Task: estimate the PBE+D3(BJ) result for a 2D sheet of beta-HfNI (1L nanosheet).
Answer: hole effective mass (harmonic mean over directions) 0.435 mₑ

Q: What does PBE give for Sc₆InGa₂N₉ (No. 162) (remark: doubtful)?
A: The hole effective mass (harmonic mean over directions) is 0.554 mₑ.

Task: estimate the r2SCAN result for Hf2TiSnS8 (Cm).
Answer: hole effective mass (harmonic mean over directions) 0.651 mₑ

Q: What does optB88-vdW give for a 2D sheet of CdTeMoO₆ (No. 113) (2-layer) (remark: doubtful)?
A: The hole effective mass (harmonic mean over directions) is 2.142 mₑ.

Task: estimate the rev-vdW-DF2 result for a 2D sheet of H₄SnN₂F₂ (No. 12) (2-layer) (remark: doubtful).
Answer: hole effective mass (harmonic mean over directions) 0.876 mₑ

Q: What does LDA give for ordered MoS₁.₅Se₀.₅ (No. 10)?
A: The hole effective mass (harmonic mean over directions) is 0.759 mₑ.

Q: What does PBEsol give for CaHfO2F2 (R3m) (remark: doubtful)?
A: The hole effective mass (harmonic mean over directions) is 5.927 mₑ.

Task: estimate the r²SCAN+rVV10 result for a 2D sheet of ordered HfS₁.₅Se₀.₅ (No. 8) (2-layer).
Answer: hole effective mass (harmonic mean over directions) 0.239 mₑ

Q: What does PBEsol give for Y₂HfSiO₇ (No. 8) (remark: doubtful)?
A: The hole effective mass (harmonic mean over directions) is 1.671 mₑ.

Q: What does AM05 give for CaMgTe2 (P3m1) (remark: doubtful)?
A: The hole effective mass (harmonic mean over directions) is 1.179 mₑ.

Q: What does PBEsol give for a 2D sheet of CdMnBrCl₃ (remark: doubtful)?
A: The hole effective mass (harmonic mean over directions) is 1.329 mₑ.

Q: What does PBE give for Ca₆N₂BiSb (No. 225)?
A: The hole effective mass (harmonic mean over directions) is 0.139 mₑ, the G_VRH is 47.98 GPa, the isotropic Young's modulus in the Voigt–Reuss–Hill (VRH) scheme is 112.0 GPa, the maximum zone-centre vibrational frequency of the computational cell is 401.4 cm^-1, the mixing energy relative to Ca₃NBi and Ca₃NSb in the Pm-3m structure is 0.818 meV/atom and the Poisson's ratio from the Hill-averaged bulk and shear moduli is 0.167.

Q: What does PBE+D3(BJ) give for Ca₈P₂SbAsI₄ (No. 2)?
A: The hole effective mass (harmonic mean over directions) is 0.580 mₑ and the mixing energy relative to Ca₄PAsI₂ and Ca₄PSbI₂ in the C2/m structure is 3.590 meV/atom.

Task: estimate the LDA result for a 2D sheet of 2H-SnS₂ (1L nanosheet).
Answer: hole effective mass (harmonic mean over directions) 0.422 mₑ

Task: estimate the r2SCAN result for Mg₂CdZnO₄ (No. 25).
Answer: hole effective mass (harmonic mean over directions) 1.317 mₑ

Task: estimate the LDA result for a 2D sheet of rhombohedral CrBr₃ (2-layer).
Answer: hole effective mass (harmonic mean over directions) 2.473 mₑ and maximum atom-resolved spin moment 2.774 Bohr magnetons